DFT results

1. amorphous HfO2 with 6.7 OH per nm², surface Hf atom (bonded to 6 O, and to F of the adsorbate; 1.4 Å below the adsorbate-free surface's top heavy atom) beside intact adsorbed hexafluoroacetylacetone (enol), coverage 0.84 per nm²: HSE06 ΔSCF on r2SCAN+rVV10 geometries (remark: its lab check passed, but had no case like this; one small patch, and a learned potential made the glass; at best metastable, as a reacted form is lower; a bond of the surface opens; less sure for a transition metal in a compound) core-level Hf 4f7/2 binding-energy shift (relative to the substrate's own line) 0.98 eV
2. (0001)-oriented β-Si$_{3}$N$_{4}$ with surface concentrations of 6.0 × 10¹⁴ NH$_{2}$/cm² and 6.0 × 10¹⁴ NH/cm², Hf atom (bonded to 4 O, and to N of the surface) of intact adsorbed Hf(OEt)4, surface coverage 0.67 nm⁻²: HSE06 ΔSCF on r2SCAN+rVV10 geometries (remark: not checked against measurements; less sure for a transition metal in a compound) core-level Hf 4f7/2 binding-energy shift (relative to Hf bonded to 4 O in gaseous Hf(OEt)4) -1.29 eV
3. SiO$_{2}$(101) (α-cristobalite, single SiOH: 4.9 nm⁻²), Hf atom (in C13H17Hf; bonded to 11 C, and to O of the surface) of the adsorbed product of the step O-H* + Hf(MeCp)2Me(OMe) → O-Hf(MeCp)2Me* + MeOH, surface coverage 0.61 nm⁻²: HSE06 ΔSCF on r2SCAN+rVV10 geometries (remark: not checked against measurements; the product may have lower forms; less sure for a transition metal in a compound) core-level Hf 4f7/2 binding-energy shift (relative to Hf bonded to O and 11 C in gaseous Hf(MeCp)2Me(OMe)) 0.51 eV
4. (111) face of TiN with a full O adlayer, one-third H-capped, occupying the positions of the missing next N layer, Hf atom (bonded to 4 O, and to O of the surface) of intact adsorbed Hf(OMe)4, surface coverage 1.08 nm⁻²: r2SCAN ΔSCF on r2SCAN+rVV10 geometries (remark: not checked against measurements; an idealized termination; the hole is probably overscreened in this small cell; less sure for a transition metal in a compound) core-level Hf 4f7/2 binding-energy shift (relative to Hf bonded to 4 O in gaseous Hf(OMe)4, after adding the adsorbate-free surface's work function) -1.04 eV, final-state (screening) part of the Hf 4f7/2 shift (relative to Hf bonded to 4 O in gaseous Hf(OMe)4, after adding the adsorbate-free surface's work function) -1.96 eV
5. surface-hydroxylated (0001) α-Al$_{2}$O$_{3}$ (areal density of bridging OH = 15.3 nm⁻²), Hf atom (in C6H16HfN2; bonded to 2 N, and to 3 O of the surface) of the adsorbed product of the step O-H* + O-Hf(NEtMe)3* → (O)2Hf(NEtMe)2* + HNEtMe (earlier: Hf(NEtMe)4 binds at O-H and loses NEtMe as HNEtMe), surface coverage 0.73 nm⁻²: PBEsol ΔSCF on r2SCAN+rVV10 geometries (remark: not checked against measurements; the product may have lower forms; less sure for a transition metal in a compound) core-level Hf 4f7/2 binding-energy shift (relative to Hf bonded to 4 N in gaseous Hf(NEtMe)4) -0.44 eV
6. bare Ru(0001) surface, Hf atom (bonded to 4 N, and to 2 Ru of the surface) of intact adsorbed Hf(NEtMe)4, surface coverage 0.63 nm⁻²: r2SCAN ΔSCF on r2SCAN+rVV10 geometries (remark: not checked against measurements; less sure for a transition metal in a compound) core-level Hf 4f7/2 binding-energy shift (relative to Hf bonded to 4 N in gaseous Hf(NEtMe)4, after adding the adsorbate-free surface's work function) 0.13 eV, initial-state part of the Hf 4f7/2 shift (relative to Hf bonded to 4 N in gaseous Hf(NEtMe)4, after adding the adsorbate-free surface's work function) 2.40 eV, final-state (screening) part of the Hf 4f7/2 shift (relative to Hf bonded to 4 N in gaseous Hf(NEtMe)4, after adding the adsorbate-free surface's work function) -2.27 eV
7. wurtzite (B4) ZnO with a bare (10$\bar{1}$0) surface, Hf atom (in C4H12HfN2; bonded to 2 N, and to 3 O of the surface) of the adsorbed product of the step Hf(NMe2)3* → Hf(NMe2)2* + NMe2* (earlier: Hf(NMe2)4 dissociates at its bond to NMe2), surface coverage 0.75 nm⁻²: r2SCAN ΔSCF on r2SCAN+rVV10 geometries (remark: not checked against measurements; the product may have lower forms; less sure for a transition metal in a compound) core-level Hf 4f7/2 binding-energy shift (relative to Hf bonded to 4 N in gaseous Hf(NMe2)4) 1.37 eV, initial-state part of the Hf 4f7/2 shift (relative to Hf bonded to 4 N in gaseous Hf(NMe2)4) 2.31 eV, final-state (screening) part of the Hf 4f7/2 shift (relative to Hf bonded to 4 N in gaseous Hf(NMe2)4) -0.94 eV
8. gaseous tetrakis(dimethylamido)hafnium (Hf(NMe2)4), Hf atom (bonded to 4 N), isolated molecule: r2SCAN ΔSCF on r2SCAN+rVV10 geometries (remark: its lab check passed, but lacked some of these elements; less sure for a transition metal in a compound) core-level Hf 4f7/2 binding-energy shift (relative to Hf bonded to 4 Cl in gaseous HfCl4) -4.07 eV, initial-state part of the Hf 4f7/2 shift (relative to Hf bonded to 4 Cl in gaseous HfCl4) -3.68 eV, final-state (screening) part of the Hf 4f7/2 shift (relative to Hf bonded to 4 Cl in gaseous HfCl4) -0.39 eV